Calculated properties

1. OH-terminated amorphous Ta2O5 (4.7 OH nm⁻²), surface O atom (bonded to 2 Ta, and to Ti of the adsorbate; 2.6 Å below the adsorbate-free surface's top heavy atom) beside the adsorbed product of the step O-H* + Ti(OiPr)4 → O-Ti(OiPr)3* + iPrOH, adsorbate coverage of 0.79 per nm²: r2SCAN+rVV10 (remark: one small patch, and a learned potential made the glass; the surface is metastable, as it has a lower form; the product may have lower forms) shortest bond length O-Ta 1.82 Å, longest bond length O-Ta 2.24 Å, bond length O-Ti (to the adsorbate) 2.23 Å